First-principles data

At the PBEsol level, Si: silicon with 1 B, 1 O and 1 H added, and 2 Si removed, structure 7891ae shows an energy from the start of -0.20 eV.